First-principles data

MACE-MPA-0 (machine-learned potential) gives CoPt3Cu5 (Fmm2) a VRH shear modulus G of 57.43 GPa, a VRH Young's modulus of 154.5 GPa, a maximum zone-centre vibrational frequency of the computational cell of 211.0 cm⁻¹, a ΔH_mix relative to Co4Cu5 (I4/mmm) and Pt4Cu5 (I4/mmm) of -26.34 meV per atom, a ν (Hill average) of 0.345 and a polycrystalline longitudinal sound velocity of 4.263 km s⁻¹.

MACE-MPA-0 (machine-learned potential) gives ZrTi2V6Mn3 (Immm, no. 71) a VRH shear modulus G of 45.87 GPa, a VRH Young's modulus of 126.1 GPa, a maximum zone-centre vibrational frequency of the computational cell of 264.4 cm⁻¹, a ΔH_mix relative to TiV2Mn (Immm) and ZrV2Mn (Immm) of 0.842 meV per atom, a ν (Hill average) of 0.374 and a polycrystalline longitudinal sound velocity of 5.897 km s⁻¹.

PET-OMat-S (machine-learned potential) predicts that YErNi6Si4 (P6/mmm) (remark: not the ground state) has a VRH shear modulus G of 75.85 GPa, a VRH Young's modulus of 195.1 GPa, an elastic stiffness constant C11 of 232.2 GPa, an elastic stiffness constant C12 of 98.00 GPa, an elastic stiffness constant C13 of 105.0 GPa and an elastic stiffness constant C33 of 298.8 GPa.

PBEsol+U gives Ba2UNiO6 (Fm-3m) a VRH shear modulus G of 56.01 GPa, a VRH Young's modulus of 146.8 GPa, an elastic stiffness constant C11 of 200.1 GPa, an elastic stiffness constant C12 of 93.20 GPa, an elastic stiffness constant C44 of 57.80 GPa and a largest on-site spin moment of 1.435 μ_B.

PET-OMat-S (machine-learned potential) gives ScTiPd2 (P4/mmm) a VRH shear modulus G of 30.93 GPa, a VRH Young's modulus of 85.50 GPa, an elastic stiffness constant C11 of 144.0 GPa, an elastic stiffness constant C12 of 110.5 GPa, an elastic stiffness constant C13 of 108.5 GPa and an elastic stiffness constant C33 of 144.6 GPa.

HSE predicts that Ba4AgAuO4F2 (C2/m, no. 12) has a VRH shear modulus G of 12.73 GPa, a VRH Young's modulus of 35.06 GPa, a ΔH_mix relative to Ba2AuO2F (R-3m) and Ba2AgO2F (R-3m) of -0.277 meV per atom, a ν (Hill average) of 0.377, a polycrystalline longitudinal sound velocity of 3.334 km s⁻¹ and a transverse sound velocity vt of the polycrystalline aggregate of 1.481 km s⁻¹.

PET-OMAD-S (machine-learned potential) gives Nb4Cu8AlGa3 (I4/mmm, no. 139) a VRH shear modulus G of 45.30 GPa, a VRH Young's modulus of 122.8 GPa, a maximum zone-centre vibrational frequency of the computational cell of 310.9 cm⁻¹, a ΔH_mix relative to NbCu2Al (P4/mmm) and NbCu2Ga (P4/mmm) of -0.289 meV per atom, a ν (Hill average) of 0.356 and a polycrystalline longitudinal sound velocity of 4.889 km s⁻¹.

PET-OMat-S (machine-learned potential) predicts that Mo2Ru5 (R-3m, no. 166) has a VRH shear modulus G of 128.2 GPa, a VRH Young's modulus of 332.8 GPa, an elastic stiffness constant C11 of 469.6 GPa, an elastic stiffness constant C12 of 193.9 GPa, an elastic stiffness constant C13 of 157.3 GPa and an elastic stiffness constant C33 of 514.6 GPa.